Calculated properties

HSE06-D3//r2SCAN+rVV10 gives AlCl3/α-cristobalite SiO2(101) with 4.9 Si–CH3 nm⁻² (not dissociated, surface concentration 0.61E14 cm-2) (remark: not checked against measurements; counts from the monomer, though the vapour can be largely dimers) an E_ads (negative for stable adsorption) of -0.90 eV.